Simulation summary

Within HSE06 on r2SCAN geometries, an O atom (neighbours Ga at 1.82 Å (which has 3 O), Zn at 1.92 Å (4 O), Zn at 1.96 Å (4 O); 3.38 Å from the defect) at an O vacancy holding one H (charge 0; as H on metal; the missing O was bonded to 1 Ga and 2 Zn; nearest metals Zn at 1.7 Å, Ga at 1.9 Å, Zn at 2.3 Å, Zn at 3.2 Å and Zn at 3.4 Å) in a-GaZnO (Ga:Zn = 1:2) (remark: a learned potential made the glass; it may ionize in a larger cell; this form is never the stable one in HSE06) is found to have a s-orbital spin population in the atom's PAW sphere of 0.006 electrons and a p spin population ρp inside the atom's PAW sphere of 0.062 electrons.
An In atom (neighbours O at 2.05, 2.06, 2.13, 2.17 and 2.20 Å; nearest metal In at 3.38 Å; 5.12 Å from the defect) at an O vacancy with one H 2.7 Å away (charge 0; as H on metal; the missing O was bonded to 1 In, 1 Ga and 2 Zn; the metals nearest to the vacant site are Ga at 1.7 Å, In at 2.0 Å, Zn at 2.8 Å, Zn at 3.0 Å and Zn at 3.0 Å) in amorphous In-Ga-Zn oxide (In:Ga:Zn = 3:1:2) was studied in HSE06 on r2SCAN geometries (remark: a learned potential made the glass; it may ionize in a larger cell; this form is never the stable one in HSE06), where its s-orbital spin population in the atom's PAW sphere equals 0.003 electrons, its p spin population ρp inside the atom's PAW sphere equals 0.002 electrons and its nd↑ − nd↓ in the atom's PAW sphere equals 0.001 electrons.
A Ga atom (neighbours O at 1.88, 1.93 and 1.97 Å; H at 1.84 Å; nearest metal Ga at 2.93 Å; 1.84 Å from the defect) with the most spin in its sphere at an O vacancy with one H 3.0 Å away (charge 0; as H on metal; the missing O was bonded to 2 Ga and 2 Zn; the metals nearest to the vacant site are Ga at 1.9 Å, Zn at 2.1 Å, Ga at 2.1 Å, Zn at 3.2 Å and Ga at 3.2 Å) in amorphous Ga-Zn oxide (Ga:Zn = 2:1) was studied in LAK on r2SCAN geometries (remark: a learned potential made the glass; this form is never the stable one in HSE06), where its s-orbital spin population in the atom's PAW sphere equals 0.121 electrons, its p spin population ρp inside the atom's PAW sphere equals 0.102 electrons and its nd↑ − nd↓ in the atom's PAW sphere equals 0.003 electrons.
A Zn atom (neighbours O at 1.89, 1.95, 2.03 and 2.06 Å; nearest metal Zn at 2.67 Å; 4.77 Å from the defect) at an O vacancy holding one H (charge 0; as H on metal; the missing O was bonded to 2 In and 1 Zn; nearest metals Zn at 1.8 Å, In at 1.8 Å, In at 3.3 Å, Ga at 3.5 Å and In at 3.5 Å) in amorphous mixed oxide of indium, gallium and zinc in the atomic proportions 4:2:3 was studied in r²SCAN (remark: a learned potential made the glass; it may ionize in a larger cell; this form is never the stable one in HSE06), where its s-orbital spin population in the atom's PAW sphere equals 0.000 electrons, its p spin population ρp inside the atom's PAW sphere equals 0.001 electrons and its nd↑ − nd↓ in the atom's PAW sphere equals 0.013 electrons.